formula & space group & system & theory & result \\
\hline
hexagonal Li$_2$CuP (lithium copper phosphide) & P6$_3$/mmc & (0001) facet & DFT-r2SCAN & surface formation energy 0.5 J/m^2 \\
trigonal potassium hexafluorotitanate(IV) & P$\bar{3}$m1 & - & DFT-r2SCAN & ΔE$_f$ -3.5 eV/atom \\
cubic Ag$_2$BeBr$_4$ (silver beryllium bromide) & Fd$\bar{3}$m & - & r²SCAN+rVV10 & computed minimum vertical gap between the valence and conduction bands 2.45 eV \\
orthorhombic Cd$_2$SbO$_2$(PO$_4$) & Cmc2$_1$ & - & DFT-r2SCAN & ΔE$_f$ -1.8 eV/atom \\
NiSi$_2$–Si junction (A orientation, doping density 3 × 10²⁰ cm⁻³, B fraction 3/3 in plane 0) & - & - & PBE & W$_{sep}$ 2.50 J/m^2; depth at which the Fermi level lies in the slab's own bands 0.00 eV; common logarithm of the n-contact specific contact resistance -8.77 Ω cm²; common logarithm of the p-contact specific contact resistance -9.13 Ω cm² \\
orthorhombic intermetallic CoAl$_3$ & Pnma & - & DFT-r2SCAN & mean atomic volume 14 Å^3/atom \\
orthorhombic Cs$_4$NaGdO$_4$ (cesium sodium gadolinium oxide) & P2$_1$2$_1$2 & - & DFT-r2SCAN & computed minimum vertical gap between the valence and conduction bands 2.89 eV \\
LiInSiO$_4$ olivine & - & (010) facet & r²SCAN+rVV10 & E$_{vac}$ − E$_{VBM}$ (semilocal DFT) 7.43 eV; EA (semi-local DFT) 3.41 eV \\
Li3OCl & Pm-3m & - & r²SCAN+rVV10 & density ρ 2.13 g/cm3; energy above the convex hull of competing phases 24 meV atom⁻¹; cohesive energy per atom 3.83 eV/atom \\
Si: the Si(001) surface with 1 Al, 2 O and 1 H added, structure cbda5e & - & - & PBEsol & E − E$_{start}$ 1.02 eV \\
tetragonal Sr$_3$Br$_5$Cl & P4/nmm & - & r²SCAN+rVV10 & density ρ 3.99 g/cm3; energy above the convex hull of competing phases 34 meV atom⁻¹; cohesive energy per atom 4.10 eV/atom \\
NaW4P5 & P63/mmc & - & DFT-PBE & density ρ 9.55 g/cm3; energy above the convex hull of competing phases -12 meV atom⁻¹; cohesive energy per atom 5.64 eV/atom; DOS at E$_F$ 0.30 per eV per atom \\